DFT results

ωB97M-V//ωB97X-D3(BJ) predicts that gaseous La(NH2)(OiPr)2 (name: amidodiisopropoxolanthanum) has a La 6s contribution to the orbital occupied by the extra electron at the optimized anion geometry of 46 %, a La 5d contribution to the orbital occupied by the extra electron at the optimized anion geometry of 15 %, a residual weight of the relaxed anion's extra-electron orbital after projecting out the occupied free-atom shells of 37 % and an rms radius of the added electron's orbital at the anion equilibrium geometry of 3.4 Å.